Ag$_{2}$Cl$_{6}$Te in R$\bar{3}$, under biaxial strain of +1% in the (11$\bar{2}$0) plane / TASK / calculated minimum vertical band gap 3.165 eV
Cu$_{2}$MgSe$_{4}$Ti in I$\bar{4}$, with the lattice vectors of MgCu$_{2}$TiS$_{4}$ / TASK / calculated minimum vertical band gap 1.675 eV
Cd$_{3}$SSe$_{2}$ in P3m1, +3.6% axial strain along [0001] at fixed cross-section / PBE0@PBE / calculated minimum vertical band gap 1.993 eV
Se$_{2}$TeZn$_{3}$ in I$\bar{4}$m2, +1% [100] uniaxial strain / HSE06 hybrid DFT / calculated minimum vertical band gap 1.991 eV / median energy of optical transitions 6.141 eV / strain-induced change in total energy 0.518 meV atom⁻¹ / uniaxial stress (tension positive) 0.735 GPa